Computed values

Formula & Space group & System & Functional & Remark & Result & observed \\
\hline
ZrTi3V2C6 & C2/m & - & MACE-MPA-0 (machine-learned potential) & - & VRH shear modulus G 177.1 GPa; Hill-averaged Young's modulus 435.5 GPa; isotropic Poisson ratio (VRH) 0.230; longitudinal sound velocity v$_l$ (polycrystalline) 9.553 km/s; polycrystalline shear wave velocity 5.659 km/s; Θ$_D$ (elastic) 859.6 K & - \\
Ag$_5$Pd$_2$ & C2/m, no. 12 & neutral Pd-on-Ag antisite defect (PdAg) (site 1 of 3), 28-atom cell, Ag-rich growth conditions & optB88-vdW & doubtful: it includes the strain energy of another functional's geometry & defect formation enthalpy ΔH$_f$ -0.02 eV & - \\
ordered Cd$_{0.25}$Hg$_{0.75}$S$_{0.25}$Te$_{0.75}$ & Amm2, no. 38 & - & HSE06 & - & calculated E$_{LUMO}$ − E$_{HOMO}$ 0.136 eV & - \\
La$_2$MnNiO$_6$ & P2$_1$/c, no. 14 & - & r2SCAN+rVV10 & - & maximum site-projected spin moment 2.760 Bohr magnetons & La2MnNiO6 (double perovskite): ordered moment 3 μB (ceramic, for Mn, neutron diffraction) \\
Ru3CuAl2 & P-3m1 & - & PBEsol & - & C$_{33}$ 447.3 GPa; C$_{44}$ 90.76 GPa; isotropic Poisson ratio (VRH) 0.296; longitudinal sound velocity v$_l$ (polycrystalline) 6.415 km/s; polycrystalline shear wave velocity 3.453 km/s; Θ$_D$ (elastic) 488.8 K & - \\
CoIn$_8$ & P31m, no. 157 & neutral In vacancy (VIn) (next to 2 Co and 8 In), 27-atom cell, In-rich growth conditions & r2SCAN & - & defect formation enthalpy ΔH$_f$ 0.83 eV & - \\
BaNbO$_8$P$_2$ & P$\bar{3}$m1, no. 164 & - & HSE06 & - & average DOS within approximately ±0.4 eV of the Fermi level 0.235 states/eV per atom & - \\
ordered In$_{0.2}$Ga$_{0.8}$P$_{0.8}$Sb$_{0.2}$(100) & Imm2, no. 44 & film 6.0 angstroms in thickness & HSE06 & - & calculated VBM–CBM gap 1.05 eV & - \\
SiTaZr & - & (001) film, film thickness ~7 Å, plane indexed on the ordered lattice & mBEEF & - & WF 3.13 eV & - \\
PtRh$_5$ & P$\bar{6}$2m, no. 189 & neutral Pt vacancy (VPt), 36-atom cell, Rh-rich growth conditions & PET-OMat-S (machine-learned potential) & - & defect formation enthalpy ΔH$_f$ 1.71 eV & - \\
Nb$_3$Te$_4$ & P6$_3$/m, no. 176 & Au-for-Nb substitution (AuNb), dopant: Au, 16.7% & r2SCAN & - & ⟨d⟩ from the doped site to its 8 NNs 3.044 angstrom; relative change in volume per atom 10.14 % & - \\
Mg$_2$Rh$_2$Zn & P4/mbm, no. 127 & neutral Mg-on-Zn antisite defect (MgZn), 40-site supercell & PBEsol & - & average DOS within approximately ±0.4 eV of the Fermi level 0.546 states/eV per atom & - \\
ordered Zr$_{0.25}$Ti$_{0.75}$Te$_2$ & - & sheet & HISS & - & ionisation energy 4.86 eV & - \\
ordered MoS$_{0.5}$Se$_{0.25}$Te$_{1.25}$ & P3m1, no. 156 & As-for-S substitution (AsS) (site 2 of 2), 1 out of 6 & rev-vdW-DF2 & - & calculated E$_{LUMO}$ − E$_{HOMO}$ 0.000 eV & - \\
InGa3AsSb3 & R3m & neutral H interstitial, 32-atom cell & HSE06 & - & average DOS within approximately ±0.4 eV of the Fermi level 0.096 states/eV per atom & - \\
Fe12CoNiPt2 & I4/mmm & - & PBEsol & - & heat of formation -0.01 eV/atom & - \\
stannite CZGS & - & Ti-for-Ge substitution (TiGe), 1 out of 4 & HSE06 & - & calculated largest eigenvalue gap in the neighborhood of the Fermi level 1.750 eV; calculated E$_{LUMO}$ − E$_{HOMO}$ 1.750 eV & undoped Cu2ZnGeS4 (stannite, I-42m): band gap 2.25 eV (300 K, direct) \\
TaMo2 & I4/mmm & Pb substituting for Mo, 1 in 18 & PET-OMat-S (machine-learned potential) & - & ΔE$_{sub}$ 2.83 eV & - \\
PtSc$_6$Te$_2$(10$\bar{1}$0) & P$\bar{6}$2m, no. 189 & film 20.1 angstroms in thickness & r2SCAN & - & γ$_{surf}$ 0.84 J/m2 & - \\
ordered ZnSn$_{0.5}$Si$_{0.5}$O$_3$ & C2, no. 5 & Pb-for-Sn substitution (PbSn), 1 out of 4 & PBEsol & - & calculated largest eigenvalue gap in the neighborhood of the Fermi level 1.438 eV; calculated E$_{LUMO}$ − E$_{HOMO}$ 1.438 eV & - \\
RhSiV$_6$ & Pm$\bar{3}$, no. 200 & Ga-for-Si substitution (Ga$_{Si}$), 1 out of 4 & HSE06 & - & average DOS within approximately ±0.4 eV of the Fermi level 0.719 states/eV per atom & - \\
PdAu2Sn3 & R-3c & Ga substituting for Sn, 16.7% Ga & v2-sregTM & - & average DOS within approximately ±0.4 eV of the Fermi level 0.366 states/eV per atom & - \\
ScPd4ZnInGa & Immm & - & MACE-MPA-0 (machine-learned potential) & doubtful: it relaxed to a cell whose proportions differ from the given one's by over 8% & polycrystalline shear wave velocity 1.711 km/s; Θ$_D$ (elastic) 227.2 K & - \\
AgFeO$_2$ (silver ferrite) & - & (001) film, approximately 10 Å thick, indexed in the ordered unit cell, with Na on the outermost Ag sites & r2SCAN & - & average DOS within approximately ±0.2 eV of the Fermi level 0.333 states/eV per atom; spin polarisation near the Fermi level -8.18 %; maximum site-projected spin moment 4.014 Bohr magnetons & - \\